First-principles data

## ScZrTiOs3 (I4/mmm)
r2SCAN meta-GGA results
density: 12.93 g/cc
decomposition energy (negative if stable): 22 meV/atom
cohesive energy (E_coh): 7.04 eV per atom
N(EF): 0.32 per eV per atom

## 1L MoS2 in contact with Ni(100)
r2SCAN+rVV10 results
work per unit area to rigidly separate the interface: 1.91 J/m2
interfacial spacing: 1.95 Å
contact work function: 5.06 eV
sheet-induced vacuum level shift: -0.112 eV

## Li2TaIr4Al (P4/mmm, #123)
DFT (PBEsol) results
average volume per atom: 13 Å³ per atom

## Ba2CdSiF2 (P6_3/mmc, #194)
r2SCAN+rVV10 results
bulk elastic modulus: 51 GPa

## Pm-3m TiRu(100)/Fm-3m CaO(100)
r2SCAN+rVV10 results
closest atomic contact across the interface: 2.37 Å
potential step due to the interface dipole: 2.19 eV

## Fm-3m LiCl(100)/P4/mmm K2PdCl4(201), fit 2
r2SCAN+rVV10 with HSE06 band edges results
VBM of LiCl relative to K2PdCl4: -0.685 eV
CBM of LiCl relative to K2PdCl4: 4.16 eV

## Pm-3m CuAu3(110) on a Fm-3m CaO(100) substrate
r2SCAN+rVV10 with HSE06 band edges results
remark: this method failed a lab check: a barrier's change between two metals on one substrate
φBn: 2.60 eV
φBp: 2.71 eV

## Fd-3m NdMg2(111) on a P-3m1 CaMg2N2(0001) substrate
r2SCAN+rVV10 with HSE06 band edges results
remark: this method failed a lab check: a barrier's change between two metals on one substrate; 4f levels left out
φBn: 1.68 eV
φBp: 1.62 eV